{"formula": "GaInTe3", "sg": "P2_1/c, monoclinic", "case": "(001)-oriented surface, 5.5 Å slab", "xc": "PBEsol", "computed band gap [eV]": 1.34}
{"formula": "Ni2BiSbO8", "sg": "Imm2", "xc": "HISS", "remark": "doubtful", "computed band gap [eV]": 1.68}